DFT results

| Formula | Case | Functional | Remark | Eb/n relative to isolated adatoms (positive = attractive) [eV] | E_detach (one atom to an isolated adatom) [eV] | E_f/atom, referenced to the bulk metal [eV] | Eb = (E_slab + n E_atom − E_cluster/slab)/n [eV] |
|---|---|---|---|---|---|---|---|
| supported Au2 cluster on low-cristobalite SiO2(101) covered with OSiMe3 at 2.4 groups/nm² and OH at 2.4 groups/nm² | lowest-energy structure found, unreacted with the surface | r²SCAN+rVV10 | this method missed its lab check; may include a change of the surface itself; an atom lies within the surface | 1.45 | 2.90 | 1.69 | 2.13 |